* restructured low-cristobalite SiO2(101) carrying NH2, after uptake of 3.7 HCl nm⁻², simulation cell with a 1.63 nm² cross-section parallel to the surface: RPBE//r2SCAN+rVV10 (remark: the surface is metastable, as it has a lower form) change in the vacuum level from the unmodified surface, with potentials aligned deep in the slab 1.76 eV